DFT results

Within BEEF-vdW, the point defect La(i)⁰ in LaRh2P2 [#154] (30-atom supercell, elemental reference states) (remark: doubtful: it includes the strain energy of another functional's geometry) is found to have a formation energy of 3.31 eV.
Within HSE06+D3(BJ), a neutral In vacancy (site 2 of 7) in In7GaTe3Se5 [P3m1] (48-atom cell) is found to have a calculated HOMO-LUMO gap of 0.000 eV.
Within LDA, Bi3SbS2Te4 [Pm] (remark: doubtful: it includes the strain energy of another functional's geometry) is found to have a formation energy per atom of -0.23 eV per atom.
HgGa4Sb4Te [#160] was studied in optPBE-vdW (remark: doubtful: it includes the strain energy of another functional's geometry), where its formation energy per atom equals -0.12 eV per atom.
Within r2SCAN-L, a neutral Se vacancy (site 3 of 3) in MgPb4Se5 [C2/m] (30-atom cell, from the pure elements) (remark: doubtful: it includes the strain energy of another functional's geometry) is found to have a formation energy of 2.65 eV.
Mn4AlSnC2 [#187] was studied in PBEsol (remark: not the ground state), where its lowest optical-branch frequency at the BZ center (negative for an imaginary mode) equals 83.92 cm^-1.
orthorhombic LaTaO4 was studied in r2SCANh, where its calculated largest energy gap near the Fermi level equals 4.771 eV and its calculated HOMO-LUMO gap equals 4.771 eV.
The point defect B(i)⁰ in Zr6CoAs2 [#157] (27-atom supercell, elemental reference states) was studied in r²SCAN, where its formation energy equals -0.04 eV.
Within r²SCAN, Zn2HfSnO6 [P21/c] is found to have a calculated energy band gap of 3.18 eV.
Within r²SCAN, the (100) face of MnFe8 [#139] (film 8.4 angstroms in thickness) is found to have a magnetization M of 2.73 μB/atom.
The (100) face of ZnInNO [#29] (film 5.9 angstroms in thickness) was studied in HSE06, where its valence band maximum below the vacuum level equals 5.69 eV.
The point defect O(i)⁰ in TiMoS3Se [#160] (24-atom simulation cell) was studied in TM, where its electronic density of states near the Fermi level (within about 0.4 eV) equals 0.197 states/eV per atom.
The (110) face of Fe2PtAl3 [#123] (film 8.2 angstroms in thickness) was studied in LDA, where its vacuum work function equals 4.86 eV.
Within PBEsol, the point defect V(Cs)⁰ (site 1 of 2) in Cs3As2Cl9 [#164] (28-atom supercell, elemental reference states) is found to have a formation energy of 4.71 eV.
A neutral Ti vacancy (site 3 of 3) in HfTi5N4 [P-1] (30-atom cell) was studied in r²SCAN, where its electronic density of states near the Fermi level (within about 0.4 eV) equals 0.526 states/eV per atom.
Within r²SCAN, Ga4BAs3Sb2 [#160] is found to have a cell length a of 4.014 Å, a length of lattice vector c of 49.45 Å, a density of 5.471 g/cm^3, a nearest-neighbor distance averaged over all atoms of 2.413 Å and a shortest nearest-neighbor distance of 2.285 Å.
Within rVV10, Sb substituting for Bi (site 3 of 3) in Bi3InTe6 [Cm] (1 in 9) is found to have a cell length a of 7.697 Å, a b-axis length of 4.477 Å, a length of lattice vector c of 20.53 Å, a mean distance between the dopant and its 6 nearest neighbours of 3.171 Å and a volume change per atom of -0.564 %.
The (11-20) surface of KInSbH [R3m] (11.3 Å film) was studied in r2SCAN+D3(BJ), where its surface formation energy equals 0.49 J/m².
A sheet of RhPCl2 [P3m1] (1 layer) was studied in r2SCAN+rVV10, where its formation energy per atom equals -0.93 eV per atom.
Sc2Rh3Ga [#164] was studied in PET-OMat-S (machine-learned potential), where its C44 equals 63.67 GPa, its VRH Poisson's ratio equals 0.306, its longitudinal sound speed in the polycrystalline material equals 5.338 km s⁻¹, its transverse acoustic velocity vT in polycrystalline form equals 2.824 km s⁻¹ and its Debye temperature from elastic wave velocities equals 374.8 K.
The point defect Hg(Al) (next to 2 As and 2 P) in Ga4Al3P3As4 [#8] (on 1 of 6 sublattice sites) was studied in LDA, where its calculated largest energy gap near the Fermi level equals 0.882 eV and its calculated HOMO-LUMO gap equals 0.000 eV.
Within HSE06, the (0001) surface of HgBi2 [P-3m1] (10.7 Å film) is found to have a vacuum work function of 4.32 eV.
The (10-10) face of Mg2MnNi3 [#194] (film 8.4 angstroms in thickness) was studied in HSE06 (remark: doubtful), where its vacuum work function equals 3.90 eV.
The point defect V(As)⁰ (next to 4 Ga) in InGa4BAs6 [#115] (24-atom simulation cell) was studied in HSE06, where its calculated HOMO-LUMO gap equals 0.000 eV.
Within HSE06, the (010) face of CuGe2As3 [#9] (film 11.9 angstroms in thickness) is found to have a surface formation energy of 0.67 J/m².
Ba substituting for Rb in vacancy-ordered double perovskite Rb2SnCl6 [Fm-3m] (1 in 8) was studied in PBEsol, where its substitutional energy equals -1.57 eV.
NaCl-type NpN was studied in LDA, where its magnetization M equals 1.30 μB/atom. In the lab, it shows a saturation moment per atom of 0.7 μB (NaCl type, extrapolated to 0 K).
The (110) face of Sc3VRu4 [#123] (film 8.8 angstroms in thickness) was studied in r2SCAN+SOC, where its vacuum work function equals 4.17 eV.
The point defect Br(Te) (5-fold site) in La4Te7 [#35] (on 1 of 21 sublattice sites) was studied in PBEsol, where its electronic density of states near the Fermi level (within about 0.4 eV) equals 0.192 states/eV per atom.
Y5Mo2S12 [#12] was studied in r²SCAN, where its formation energy per atom equals -1.76 eV per atom.
Within r²SCAN, the point defect Zn(Al) (next to 8 Al and 4 Mg) in MgAl2 [#70] (on 1 of 16 sublattice sites) is found to have an electronic density of states near the Fermi level (within about 0.4 eV) of 0.389 states/eV per atom.
Within HSE06, Fr2TaOCl5 [#107] is found to have a V/N of 33.3 Å³/atom.